Q: What does rVV10 give for AgNCO in Cmcm, no. 63?
A: The mean atomic volume is 15.3 A^3/atom.

Task: estimate the MACE-MPA-0 (machine-learned potential) result for AgPd2Sb in Fm-3m, no. 225.
Answer: mean atomic volume 17.6 A^3/atom